DFT results

compound & symmetry & system & method & cell volume per atom [Å³/atom] \\
\hline
ordered Mg0.5Zn0.5O & No. 59 & +1% equibiaxial strain in (100) & PBEsol & 9.7 \\